According to LAK on r2SCAN geometries, an In atom (bonded to 5 O at 2.01 to 2.48 Å) in low-density amorphous InGaZnO4 (5.24 g/cm³) (no defects, quench #6) (remark: such values missed their lab check, which had only other elements; a learned potential made the glass) has a nuclear quadrupole interaction constant C_Q(¹¹⁵In) of 379 MHz.